DFT results

HSE06 hybrid DFT gives wurtzite GaN with Mg on 37.5% of the cation sites and Mo on 12.5% of the cation sites (stress-free, one quasi-random Ga24Mg18Mo6N48 cell) (remark: not checked against measurements) a static dielectric constant in the c-plane, strain-clamped of 12.09 and a static dielectric constant along c at fixed strain of 16.40.
DFT (PBEsol) gives ZnO:S (wurtzite, 8.33% of anion sites substituted) (stress-free, Zn48O44S4 cell) (remark: not checked against measurements) a static dielectric constant in the c-plane, strain-clamped of 10.10 and a static dielectric constant along c at fixed strain of 11.13.
DFT-LDA predicts that wurtzite ZnO with Ca on 25% of the cation sites ((0001) film at +3% biaxial strain, one quasi-random Zn36Ca12O48 cell) (remark: not checked against measurements) has a static dielectric constant in the c-plane, strain-clamped of 9.23 and a static dielectric constant along c at fixed strain of 11.76.
r2SCAN meta-GGA predicts that wurtzite Zn0.67Mg0.33O with scandium substituted on 12.5% of cation sites and a compensating cation-vacancy concentration of 6.25% of cation sites (stress-free, one quasi-random Zn23Mg16Sc6O48 cell) (remark: not checked against measurements) has a static dielectric constant in the c-plane, strain-clamped of 7.63 and a static dielectric constant along c at fixed strain of 11.20.
r2SCAN+rVV10 predicts that ZnS (wurtzite), Cd content 50% of cation sites (stress-free, one quasi-random Zn24Cd24S48 cell) (remark: not checked against measurements) has a static dielectric constant in the c-plane, strain-clamped of 8.58, a static dielectric constant along c at fixed strain of 9.09, an ε_xx^∞ (x ⊥ c) of 5.46 and an ion-clamped dielectric constant parallel to c of 5.56.
DFT-LDA gives wurtzite ZnO with Na on 8.33% of the cation sites and B on 8.33% of the cation sites (stress-free, one quasi-random Zn40Na4B4O48 cell) (remark: not checked against measurements) a static dielectric constant in the c-plane, strain-clamped of 9.39 and a static dielectric constant along c at fixed strain of 10.72.
DFT (PBEsol) predicts that wurtzite GaN with Be on 4.17% of the cation sites and Zr on 4.17% of the cation sites (stress-free, one quasi-random Ga44Be2Zr2N48 cell) (remark: not checked against measurements) has a static dielectric constant in the c-plane, strain-clamped of 10.50 and a static dielectric constant along c at fixed strain of 11.82.
r2SCAN meta-GGA predicts that GaN (wurtzite), Lu content 33.3% of cation sites ((0001) film at +2% biaxial strain, one quasi-random Ga32Lu16N48 cell) (remark: not checked against measurements) has a static dielectric constant in the c-plane, strain-clamped of 11.09 and a static dielectric constant along c at fixed strain of 14.49.
r2SCAN meta-GGA gives ZnO (wurtzite), Ca content 50% of cation sites (stress-free, one quasi-random Zn24Ca24O48 cell) (remark: not checked against measurements) a static dielectric constant in the c-plane, strain-clamped of 8.73 and a static dielectric constant along c at fixed strain of 13.97.
r2SCAN meta-GGA gives ZnS (wurtzite), Mg content 41.7% of cation sites (stress-free, one quasi-random Zn28Mg20S48 cell) (remark: not checked against measurements) a static dielectric constant in the c-plane, strain-clamped of 7.44, a static dielectric constant along c at fixed strain of 7.90, an ε_xx^∞ (x ⊥ c) of 4.62 and an ion-clamped dielectric constant parallel to c of 4.70.